Calculated properties

Crystal	System	Theory	Remark	Vacuum-level shift on going from the negatively to the positively polarised face [eV]
a free-standing (111) film of 5 cation layers cut from polar orthorhombic (Pca21) Hf0.5Zr0.5O2	polar axis c, Hf and Zr in alternate planes, at -1.5% biaxial strain, bare	PBEsol on r²SCAN+rVV10 geometries	not checked against measurements; it may have no barrier to the lower form; only metastable	-1.96